First-principles data

Task: estimate the r2SCAN meta-GGA result for an O atom (bonded to 2 Ga and 1 Zn; 2.91 Å from the defect) at an O vacancy holding two H (charge +2; as one H on metal and a hydroxyl; the missing O was bonded to 3 In and 1 Ga; nearest metals In at 2.1 Å, In at 2.2 Å, Ga at 2.3 Å, In at 2.4 Å and Ga at 3.4 Å) in InGaZnO4 (amorphous) (remark: such values missed their lab check; a learned potential made the glass).
Answer: electric quadrupole coupling constant C_Q of the O-17 nucleus 5.38 MHz and EFG asymmetry parameter η 0.69